{"formula": "HfVSe2Te2", "sg": "P-3m1", "xc": "rVV10", "lowest optical phonon at the zone centre (negative if imaginary) [cm⁻¹]": 18.05}
{"formula": "Cd2OSe", "sg": "P3m1", "case": "at 1 GPa", "xc": "PBEsol", "lowest optical phonon at the zone centre (negative if imaginary) [cm⁻¹]": 28.85}
{"formula": "Bi3InS6", "sg": "R3m", "xc": "r2SCAN+D3(BJ)", "lowest optical phonon at the zone centre (negative if imaginary) [cm⁻¹]": 17.42}
{"formula": "tetragonal SnO", "case": "-3% uniaxial deformation along [110]", "xc": "r2SCAN+D3(BJ)", "lowest optical phonon at the zone centre (negative if imaginary) [cm⁻¹]": 116.3}
{"formula": "HgZnS2", "sg": "Pna21", "case": "-1% biaxial strain in the (001) plane", "xc": "r2SCAN", "lowest optical phonon at the zone centre (negative if imaginary) [cm⁻¹]": 29.35}
{"formula": "ZnYGaSe2STe", "sg": "P1", "case": "cell parameters taken from ZnInGaSe2STe", "xc": "PBEsol", "lowest optical phonon at the zone centre (negative if imaginary) [cm⁻¹]": 43.38}
{"formula": "ordered Al0.4Sc0.6N", "sg": "C2/m", "xc": "PBEsol", "lowest optical phonon at the zone centre (negative if imaginary) [cm⁻¹]": 191.3, "mean electronic relative permittivity": 8.887, "long-wavelength refractive index (mean over directions)": 2.981}
{"formula": "CuPt4", "sg": "I4/m", "case": "+0.8% isotropic strain within the (001) plane", "xc": "PBEsol", "lowest optical phonon at the zone centre (negative if imaginary) [cm⁻¹]": 101.2}